| Crystal | Case | Theory | Remark | Reaction enthalpy ΔH at T = 298 K [eV] |
|---|---|---|---|---|
| overall reaction WOCl4(g) + (4/3) NH3(g) → W(s) + (2/3) N2(g) + (1/2) O2(g) + 4 HCl(g) | - | ωB97M-V with measured sublimation enthalpies | this method missed its lab check | 3.36 |
| reaction Cu(acac)2(g) → Cu(s) + 3/2 Hacac(g) + 1/2 CH2CO(g) + 1/2 C2H2(g) + 1/2 CO(g) | Hacac: acetylacetone (enol), acac: acetylacetonate | ωB97M(2) with measured sublimation enthalpies | the same calculation in ωB97M-V missed its lab check | 1.46 |